First-principles data

r2SCAN+U run on MnGe(P2O7)2 (P1), temperature: 300 (remark: without scattering by spins) finished: directionally averaged isotopically pure lattice thermal conductivity κ_lat at 300 K from the Boltzmann transport equation with r²SCAN+U = 6.31 W/m-K